According to LDA, wurtzite GaN with Mg on 16.7% of the cation sites and Hf on 16.7% of the cation sites (stress-free, one quasi-random Ga32Mg8Hf8N48 cell) (remark: not checked against measurements) has a √(C$_{33}$^D/ρ) of 6.48 km s⁻¹.
At the GGA-PBEsol level, wurtzite AlN co-doped with Zn (16.7% of cation sites) and Hf (16.7% of cation sites) ((0001) film, +2% epitaxial strain, one Al$_{32}$Zn$_{8}$Hf$_{8}$N$_{48}$ SQS supercell) (remark: not checked against measurements) shows a √(C$_{33}$^D/ρ) of 7.04 km s⁻¹.
At the r²SCAN level, wurtzite GaN containing 16.7 at.% lanthanum relative to total cations ((0001) film, +2% epitaxial strain, one Ga$_{40}$La$_{8}$N$_{48}$ SQS supercell) (remark: not checked against measurements) shows a √(C$_{33}$^D/ρ) of 6.76 km s⁻¹.
According to r²SCAN, wurtzite Al$_{0.67}$Sc$_{0.33}$N containing 8.33 at.% lutetium relative to total cations (unstressed, disorder represented by a single Al$_{28}$Sc$_{16}$Lu$_{4}$N$_{48}$ quasirandom cell) has a √(C$_{33}$^D/ρ) of 7.75 km s⁻¹.
At the r²SCAN+rVV10 level, wurtzite AlN co-doped with Mg (8.33% of cation sites) and Ti (8.33% of cation sites) ((0001) film, -2% epitaxial strain, one Al$_{40}$Mg$_{4}$Ti$_{4}$N$_{48}$ SQS supercell) (remark: not checked against measurements) shows a √(C$_{33}$^D/ρ) of 10.73 km s⁻¹.
At the GGA-PBEsol level, wurtzite GaN co-doped with Ca (16.7% of cation sites) and Si (16.7% of cation sites) ((0001) film, -2% epitaxial strain, one Ga$_{32}$Ca$_{8}$Si$_{8}$N$_{48}$ SQS supercell) (remark: not checked against measurements) shows a √(C$_{33}$^D/ρ) of 7.64 km s⁻¹.
At the LDA level, Zn,O-codoped wurtzite Al$_{0.67}$Sc$_{0.33}$N with 4.17% of the cation sites occupied by Zn and 4.17% of the anion sites by O (unstressed, disorder represented by a single Al$_{30}$Sc$_{16}$Zn$_{2}$N$_{46}$O$_{2}$ quasirandom cell) shows a √(C$_{33}$^D/ρ) of 8.32 km s⁻¹.
At the GGA-PBEsol level, wurtzite AlN containing 8.33 at.% lanthanum relative to total cations ((0001) film, -3% epitaxial strain, one Al$_{44}$La$_{4}$N$_{48}$ SQS supercell) (remark: not checked against measurements) shows a √(C$_{33}$^D/ρ) of 9.91 km s⁻¹.
According to GGA-PBEsol, wurtzite ZnO with La on 4.17% of the cation sites and compensating vacancies on 2.08% of the cation sites (stress-free, one quasi-random Zn45La2O48 cell) (remark: not checked against measurements) has a √(C$_{33}$^D/ρ) of 6.02 km s⁻¹.
According to GGA-PBEsol, wurtzite AlN with Dy on 4.17% of the cation sites (stress-free, one quasi-random Al46Dy2N48 cell) has a √(C$_{33}$^D/ρ) of 9.95 km s⁻¹.
According to LDA, wurtzite GaN containing 8.33 at.% yttrium relative to total cations ((0001) film, -1% epitaxial strain, one Ga$_{44}$Y$_{4}$N$_{48}$ SQS supercell) (remark: not checked against measurements) has a √(C$_{33}$^D/ρ) of 7.63 km s⁻¹.
At the GGA-PBEsol level, wurtzite ZnO containing 50 at.% magnesium relative to total cations ((0001) film, +3% epitaxial strain, one Zn$_{24}$Mg$_{24}$O$_{48}$ SQS supercell) (remark: not checked against measurements) shows a √(C$_{33}$^D/ρ) of 6.02 km s⁻¹.
At the r²SCAN level, wurtzite GaN co-doped with Mg (16.7% of cation sites) and Zr (16.7% of cation sites) ((0001) film, -2% epitaxial strain, one Ga$_{32}$Mg$_{8}$Zr$_{8}$N$_{48}$ SQS supercell) (remark: not checked against measurements) shows a √(C$_{33}$^D/ρ) of 7.38 km s⁻¹.
At the r²SCAN+rVV10 level, wurtzite AlN containing 4.17 at.% indium relative to total cations (unstressed, disorder represented by a single Al$_{46}$In$_{2}$N$_{48}$ quasirandom cell) shows a √(C$_{33}$^D/ρ) of 10.74 km s⁻¹.
According to r²SCAN, wurtzite AlN:O with 6.25% anion-site substitution and 2.08% of cation sites vacant for charge compensation ((0001) film, ε$_{biaxial}$ = -3%, Al$_{47}$N$_{45}$O$_{3}$ per cell) (remark: not checked against measurements) has a √(C$_{33}$^D/ρ) of 11.67 km s⁻¹.
At the GGA-PBEsol level, wurtzite Al$_{0.75}$Sc$_{0.25}$N doped with Zn on 12.5% of cation sites and charge-compensated by vacancies on 4.17% of the N sites (unstressed, disorder represented by a single Al$_{30}$Sc$_{12}$Zn$_{6}$N$_{46}$ quasirandom cell) shows a √(C$_{33}$^D/ρ) of 7.88 km s⁻¹.
At the GGA-PBEsol level, wurtzite Al$_{0.75}$Sc$_{0.25}$N co-doped with Ca (2.08% of cation sites) and Si (2.08% of cation sites) (unstressed, disorder represented by a single Al$_{34}$Sc$_{12}$SiCaN$_{48}$ quasirandom cell) shows a √(C$_{33}$^D/ρ) of 9.02 km s⁻¹.
According to r²SCAN+rVV10, wurtzite AlN containing 20.8 at.% scandium relative to total cations (unstressed, disorder represented by a single Al$_{38}$Sc$_{10}$N$_{48}$ quasirandom cell) has a √(C$_{33}$^D/ρ) of 9.69 km s⁻¹.
At the r²SCAN+rVV10 level, wurtzite AlN co-doped with Sr (12.5% of cation sites) and Si (12.5% of cation sites) (unstressed, disorder represented by a single Al$_{36}$Sr$_{6}$Si$_{6}$N$_{48}$ quasirandom cell) shows a √(C$_{33}$^D/ρ) of 9.66 km s⁻¹.
At the LDA level, Hf-substituted wurtzite AlN (cation-site fraction 6.25%) with compensating cation vacancies (cation-site fraction 2.08%) ((0001) film, -2% epitaxial strain, one Al$_{44}$Hf$_{3}$N$_{48}$ SQS supercell) (remark: not checked against measurements) shows a √(C$_{33}$^D/ρ) of 9.84 km s⁻¹.
At the LDA level, wurtzite AlN containing 83.3 at.% gallium relative to total cations (unstressed, disorder represented by a single Ga$_{40}$Al$_{8}$N$_{48}$ quasirandom cell) shows a √(C$_{33}$^D/ρ) of 8.46 km s⁻¹.
According to LDA, wurtzite Zn0.67Mg0.33O with Y on 4.17% of the cation sites and compensating vacancies on 2.08% of the cation sites (stress-free, one quasi-random Zn29Mg16Y2O48 cell) (remark: not checked against measurements) has a √(C$_{33}$^D/ρ) of 6.50 km s⁻¹.
At the GGA-PBEsol level, Zn,O-codoped wurtzite Al$_{0.75}$Sc$_{0.25}$N with 2.08% of the cation sites occupied by Zn and 2.08% of the anion sites by O (unstressed, disorder represented by a single Al$_{35}$Sc$_{12}$ZnN$_{47}$O quasirandom cell) shows a √(C$_{33}$^D/ρ) of 8.95 km s⁻¹.
At the LDA level, wurtzite-type AlN with Sc substituting 50% of the cations in c-axis-oriented columns (fully relaxed Al$_{24}$Sc$_{24}$N$_{48}$ supercell) shows a √(C$_{33}$^D/ρ) of 7.99 km s⁻¹.